DFT results

Zn4SeS3 in P-43m, Fe on Zn's site, an ordered alloy
functional: DD-RSH-CAM
shortest Fe–S separation, defect charge +1: 2.31 angstrom
Fe displacement from the ideal lattice site, charge state +1: 0.00 angstrom
shortest Fe–S separation, defect charge 0: 2.39 angstrom
Fe displacement from the ideal lattice site, charge state 0: 0.04 angstrom